DFT results

BaSi4O9 (#40)
functional: HSE06 hybrid DFT
computed band gap: 6.67 eV